Sr2ZrTiO6 [P4mm, #99] / LDA+U (remark: doubtful: it includes the strain energy of another functional's geometry) / relative total energy (Amm2 phase taken as zero) -8.95 meV/atom
Pb2SSe [R-3m] / PBE (remark: doubtful: it includes the strain energy of another functional's geometry) / relative total energy (Amm2 phase taken as zero) -62.04 meV/atom
PbSrZr2O6 [Cm] / r2SCAN (remark: doubtful: it includes the strain energy of another functional's geometry) / relative total energy (Amm2 phase taken as zero) -3.36 meV/atom
KLaHf2O6 [Fm-3m, #225] / MACE-MPA-0 (machine-learned potential) / relative total energy (Amm2 phase taken as zero) 88.40 meV/atom
BaCaZr2O6 [P4/mmm, #123] / PBEsol / relative total energy (Amm2 phase taken as zero) 21.79 meV/atom
tetragonal BaTiO3 [P4mm] / LDA (remark: doubtful: it includes the strain energy of another functional's geometry) / relative total energy (Amm2 phase taken as zero) -0.58 meV/atom
cubic PbZrO3 [Pm-3m, #221] / PBE / relative total energy (Amm2 phase taken as zero) 33.72 meV/atom